We ran rSCAN on BaSrZrTiO6 (Pmmm) and found that its directionally averaged hole effective mass (harmonic mean) is 1.280 mₑ.

When a neutral Bi-on-Se antisite (next to 1 Bi and 5 Sb) in BiSb3Se2Te4 (P1) (30-atom cell) is calculated with revPBE+D3(BJ), the computed gap between the highest occupied and lowest unoccupied levels is 0.000 eV.

We ran MACE-MPA-0 (machine-learned potential) on Ca4Se3O (Pm-3m) and found that its Voigt–Reuss–Hill shear modulus is 35.02 GPa, its aggregate Young's modulus Y (VRH) is 85.92 GPa, its maximum zone-centre phonon frequency ω_max of the modelled cell is 227.3 cm-1, its VRH Poisson's ratio is 0.227, its polycrystalline longitudinal elastic wave velocity v_l is 5.256 km s⁻¹ and its polycrystalline transverse sound velocity is 3.124 km s⁻¹.

We ran DFT-PBEsol on ordered PbTe0.5S0.5(11-20) (R-3m) (4.4 Å slab) and found that its average nearest-neighbour interatomic distance is 2.778 Å, its slab thickness d between the centres of the outermost atoms is 2.300 Å and its minimum interatomic distance is 2.696 Å.